First-principles data

When an O vacancy near the interface in HfO$_2$/SiO$_2$/Si(001) (2.3 Å into amorphous SiO$_2$ from interface 3 (second SiO$_2$/HfO$_2$ interface), site bonded to 2 Si) is calculated with HSE (remark: one site in one model; one charge is only metastable; not converged with the cell's size; this method missed its lab check), the defect level (+1/0) above E$_V$ of silicon is -1.05 eV, the energy from the +1/0 defect level up to the conduction band minimum of silicon is 2.18 eV, the +1/0 trap level above the valence band edge of amorphous HfO$_2$ is 2.16 eV, the trap level (+1/0) below E$_C$ of a-HfO$_2$ is 3.39 eV, the +1/0 trap level above the valence band edge of amorphous SiO$_2$ is 2.77 eV and the trap level (+1/0) below E$_C$ of a-SiO$_2$ is 4.70 eV.
When a near-interfacial V_Si center in a SiO$_2$-on-Si(111) stack (Δz = 4.9 Å into Si from interface 1, site with coordination 4 (all Si)) is calculated with HSE (remark: one site in one model; one charge is only metastable; a nearby site is lower; a lower state of another sort isn't counted; the defect moves or rebonds away from this site; this method missed its lab check), the defect level (-1/-2) above E$_V$ of silicon is 1.16 eV, the energy from the -1/-2 defect level up to the conduction band minimum of silicon is -0.03 eV, the -1/-2 trap level above the valence band edge of amorphous SiO$_2$ is 4.66 eV and the trap level (-1/-2) below E$_C$ of a-SiO$_2$ is 2.81 eV.
We ran TASK on an O vacancy near the interface of Al2O3 on Si(001) (5.3 Å into the amorphous Al2O3 from interface 2, the lower (001) face of Si against Al2O3, at a site bonded to 3 Al) (remark: one site in one model; includes a wider rearrangement of the stack; not converged with the cell's size; a lower structure may be missing; the same calculation in HSE06 missed its lab check) and found that its defect level (+2/0) above E$_V$ of silicon is 0.68 eV.
We ran HSE on interstitial H near the Si$_3$N$_4$/Si(111) interface (amorphous Si$_3$N$_4$ layer, 0.6 Å away from interface 1, bonded to 1 nitrogen when the charge is +1 and to 1 silicon when it is -1) (remark: one site in one model; a metastable level; its rebonding leaves an atom further out short of a bond; this method missed its lab check) and found that its defect level (0/-1) above E$_V$ of silicon is 0.62 eV, its energy from the 0/-1 defect level up to the conduction band minimum of silicon is 0.50 eV, its 0/-1 trap level above the valence band edge of amorphous Si$_3$N$_4$ is 2.11 eV and its trap level (0/-1) below E$_C$ of a-Si$_3$N$_4$ is 2.33 eV.